With r2SCAN ΔSCF on r2SCAN+rVV10 geometries, we obtain for a surface Hf atom (bonded to 6 O, and to O of the adsorbate; 1.3 Å below the adsorbate-free surface's top heavy atom) beside intact adsorbed EtOH on HfO2(-111) (monoclinic, clean surface) (adsorbate coverage of 0.76 per nm²) (remark: its lab check passed, but had no case like this; its calibration, in a metal, may not carry over; less sure for a transition metal in a compound) a Hf 4f7/2 core-electron binding energy (CEBE) from the adsorbate-free substrate's vacuum level on a scale anchored to one measured line of 21.64 eV. With PBEsol ΔSCF on r2SCAN+rVV10 geometries, we obtain for a Hf atom (in Cl2H3HfN2; bonded to 2 N and 2 Cl, and to 2 O of the surface) of the adsorbed product of the step O-HfCl3* + N2H4 → O-HfCl2(NHNH2)* + HCl (earlier: HfCl4 binds at O-H and loses Cl as HCl) on OH-terminated α-cristobalite SiO2(101) bearing 4.9 single Si–OH groups per square nanometer (adsorbate coverage of 0.61 per nm²) (remark: its lab check passed, but had no case like this; its calibration, in a metal, may not carry over; the product may have lower forms; less sure for a transition metal in a compound) a Hf 4f7/2 core-electron binding energy (CEBE) from the adsorbate-free substrate's vacuum level on a scale anchored to one measured line of 22.23 eV.